optB88-vdW//rev-vdW-DF2 predicts that NH2NH adsorbed on Ru(10-15) precovered with 0.6 cymene per nm² (1.69 nm² cell, cymene: p-cymene) (remark: the same calculation in rev-vdW-DF2 missed its lab check on clean surfaces; the search may have missed a lower arrangement of the layer) has a formation energy relative to NH3(g) and H2(g) of 0.30 eV.
RPBE//rev-vdW-DF2 predicts that adsorbed NH2 on Ir(111) with preadsorbed CO at 7.8 per nm² (supercell area of 1.03 nm²) (remark: the same calculation in rev-vdW-DF2 missed its lab check on clean surfaces; the layer rearranges into a higher form than its reference, and a lower one may exist) has a formation energy relative to NH3(g) and H2(g) of 0.65 eV and an adsorption energy penalty vs. the clean surface (positive = weaker binding) of 0.57 eV.
HSE06 hybrid DFT predicts that an Al vacancy near the interface of SiO2 on the polar faces of Al0.25Ga0.75N (5.9 Å into the Al0.25Ga0.75N from interface 1, the metal face, (0001), of Al0.25Ga0.75N against SiO2, at a site bonded to 4 N, Fermi level at the VBM of Al0.25Ga0.75N, against fcc Al) (remark: one site in one model; a broken-symmetry spin state; a hybrid's energy for a metal is a doubtful reference; not checked against measurements) has a formation energy, charge state +1 of 8.76 eV and a formation energy, charge state 0 of 9.31 eV.
rev-vdW-DF2 predicts that CHC adsorbed on the O-precovered (6.6 nm⁻²), Al/Co-terminated CoAl(110) surface (supercell area of 0.91 nm²) (remark: this method missed its lab check on clean surfaces) has a formation energy relative to CH4(g) and H2(g) of 2.34 eV and an adsorption energy penalty vs. the clean surface (positive = weaker binding) of -0.09 eV.
HISS predicts that Cl on O's site in amorphous In-Ga-Zn oxide (In:Ga:Zn = 1:1:2) (at an O site originally bonded to In at 2.04 Å, Zn at 2.07 Å, Zn at 2.10 Å, In at 2.17 Å, Fermi level at the conduction band minimum, against ½Cl2 and ½O2) (remark: a learned potential made the glass; not checked against measurements; one site in one model; includes a lasting rearrangement of the glass) has a formation energy of the defect in the +1 charge state of 0.87 eV.
r2SCAN meta-GGA gives near-interfacial O_i defect in an a-HfO2/a-In3GaZn2O8 stack (z = 5.4 Å into a-In3GaZn2O8 (z = 0 at interface 2), nearest bonded atoms 2 O at q = +2, 2 In and 1 Zn at q = -2, εF = ε_VBM of a-In3GaZn2O8, μ set by molecular O2) (remark: one site in one model; its depth differs with its charge; not checked against measurements) a formation energy, charge state +2 of 1.18 eV and a formation energy, charge state +1 of 1.22 eV.
r2SCAN meta-GGA predicts that O interstitial close to the Ge(001)/Al2O3 interface (0.5 Å into the Ge from interface 2, the lower (001) face of Ge against Al2O3, bonded to 3 Ge at charge 0, bonded to 1 Al + 2 Ge at charge -2, Fermi level at the VBM of Ge, against O2 molecules) (remark: one site in one model; includes a wider rearrangement of the stack; the defect moves or rebonds away from this site; not converged with the cell's size; its depth differs with its charge; not checked against measurements) has a formation energy, charge state -2 of -1.00 eV.
RPBE//rev-vdW-DF2 predicts that HCO adsorbed on a Rh(111) slab already carrying 2.5 Me-amd per nm² (1.57 nm² cell, Me-amd: N,N'-dimethylacetamidinate) (remark: the same calculation in rev-vdW-DF2 missed its lab check on clean surfaces) has a ΔEf (vs. CH4(g), H2O(g), H2(g)) of 1.95 eV.
RPBE//rev-vdW-DF2 predicts that TaCp2N adsorbed on N-terminated ε-TaN(10-11) (remark: the same calculation in rev-vdW-DF2 missed its lab check; an adsorbate's ring lies on the surface, and has nearly left its metal) has a formation energy taking Ta(s), CH4(g), NH3(g) and H2(g) as the reference states of 10.66 eV.
RPBE//rev-vdW-DF2 predicts that SiOC(CH3)(CHC(CH3)(O)) adsorbed on Sc/Si-terminated ScSi(010) (axes c < a < b) (remark: the same calculation in rev-vdW-DF2 missed its lab check) has a formation energy (gas-phase reference states: CH4, H2O, SiH4, H2) of 4.90 eV.
HISS predicts that interstitial carbon close to the interface of nitridated SiO2 on the polar faces of 4H-SiC (5.5 Å into the amorphous SiO2 from interface 1, the Si face, (0001), of 4H-SiC against nitrided SiO2, bonded to 1 O + 1 Si at charge +2, bonded to 1 O + 2 Si at charge -1, Fermi level at the VBM of 4H-SiC, against graphite) (remark: one site in one model; not checked against measurements) has a formation energy, charge state +1 of 3.56 eV.
HSE06 hybrid DFT predicts that an N vacancy near the interface of Al2O3 on Al0.25Ga0.75N(0001) (6.1 Å into the Al0.25Ga0.75N from interface 2, the N face, (000-1), of Al0.25Ga0.75N against Al2O3, at a site bonded to 1 Al + 3 Ga, Fermi level at the VBM of Al0.25Ga0.75N, against N2 molecules) (remark: one site in one model; not checked against measurements) has a formation energy, charge state +3 of -0.05 eV, a formation energy, charge state +1 of 1.33 eV, a formation energy, charge state 0 of 4.60 eV and a formation energy, charge state -1 of 8.06 eV.
HISS predicts that near-interfacial O_i defect in an a-La2O3/a-SiO2 stack (position 1.8 Å into a-La2O3 from interface 1, 4 La nearest neighbours at charge +2, 4 La nearest neighbours at charge -2, EF at the top of the a-La2O3 valence band, chemical potential set by O2 molecules) (remark: one site in one model; includes a wider rearrangement of the stack; the defect moves or rebonds away from this site; not converged with the cell's size; not checked against measurements) has a formation energy, charge state -1 of 2.47 eV and a formation energy, charge state -2 of 4.02 eV.
HSE06 hybrid DFT gives interstitial H near the interface of GeO2 on Ge(001) (1.9 Å into the amorphous GeO2 from interface 2, bonded to 1 O at charge +1, bonded to 1 Ge at charge -1, Fermi level at the VBM of Ge, against H2 molecules) (remark: one site in one model; its rebonding leaves an atom further out short of a bond; not checked against measurements) a formation energy, charge state -1 of 1.26 eV.
RPBE//rev-vdW-DF2 predicts that CCHCHCHCHCC* on Al/Cu-terminated θ-CuAl2(101) (remark: the same calculation in rev-vdW-DF2 missed its lab check) has a formation energy relative to CH4(g) and H2(g) of 11.89 eV.
optB88-vdW//rev-vdW-DF2 gives Ti(CH3CH(CH2)O)(CH3CH(CH3)O)3 adsorbed on Si/Ti-terminated C54-TiSi2(131) (axes a < b < c) (remark: the same calculation in rev-vdW-DF2 missed its lab check) a formation energy taking Ti(s), CH4(g), H2O(g) and H2(g) as the reference states of 0.29 eV.
r2SCAN+rVV10 predicts that an O vacancy near the interface of amorphous Al2O3 on one-layer MoS2 (interface 1, 2.1 Å into a-Al2O3, site CN = 3 (Al), εF at VBM of ML-MoS2, μ set by the O2 molecule) (remark: one site in one model; not converged with the cell's size; not checked against measurements) has a formation energy, charge state +1 of 5.18 eV and a formation energy, charge state 0 of 6.60 eV.
HISS predicts that a silicon vacancy near the interface of HfO2/SiO2 on the (110) surface of Si (2.8 Å into the Si from interface 1 (upper Si(110) face against SiO2), 4 Si-bonded site, EF at VBM(Si), Si reservoir) (remark: one site in one model; not checked against measurements) has a formation energy, charge state 0 of 2.73 eV, a formation energy, charge state -1 of 4.47 eV and a formation energy, charge state -2 of 6.05 eV.
HSE06 hybrid DFT predicts that an O vacancy near the interface of amorphous Al2O3 on bixbyite In2O3(001) (0.0 Å into the amorphous Al2O3 from interface 2, at a site bonded to 2 Al + 2 In, Fermi level at the VBM of bixbyite In2O3, against O2 molecules) (remark: one site in one model; the defect moves or rebonds away from this site; not converged with the cell's size; not checked against measurements) has a formation energy, charge state 0 of 4.58 eV.
r2SCAN+rVV10//rev-vdW-DF2 predicts that PH2 adsorbate on Ni2Al3(10-11), Al-terminated (remark: the same calculation in rev-vdW-DF2 missed its lab check) has a formation energy relative to PH3(g) and H2(g) of -1.56 eV.
HISS predicts that a substitutional nitrogen impurity (N_O) in an amorphous oxide of Ga and Zn in the atomic ratio 2:1 (site-averaged, Fermi level at the conduction band minimum (n-type limit), ½N2 and ½O2 references) (remark: a learned potential made the glass; not checked against measurements, and a related check on crystals missed; a single hole may be bound too weakly) has a formation energy of the defect in the 0 charge state of 4.69 eV.
r2SCAN+rVV10//rev-vdW-DF2 gives Cu(CH3) adsorbed on Al/Cu-terminated η2-CuAl(001) (axes b < c < a) (remark: the same calculation in rev-vdW-DF2 missed its lab check) a formation energy relative to Cu(s), CH4(g) and H2(g) of 0.56 eV.
HISS predicts that O at an interstitial site in amorphous In-Ga oxide (In:Ga = 1:1 at. ratio) (at a site where it rests at charge 0 as a peroxide ion, with O bonded to Ga at 1.89 Å, In at 2.21 Å, and O bonded to In at 2.15 Å, Ga at 2.27 Å, In at 2.37 Å, Fermi level at the conduction band minimum, against ½O2) (remark: a learned potential made the glass; not checked against measurements, and a related check on crystals missed; one site in one model) has a formation energy of the defect in the -2 charge state of -1.94 eV.
optB88-vdW//rev-vdW-DF2 predicts that Al(CH3CH(CH2)CH3)(EtCp) adsorbed on Al/Ru-terminated RuAl(110) (remark: the same calculation in rev-vdW-DF2 missed its lab check; an adsorbate's ring lies on the surface, and has nearly left its metal; some starts fell apart, so it may be short-lived) has a formation energy relative to Al(s), CH4(g) and H2(g) of 6.38 eV.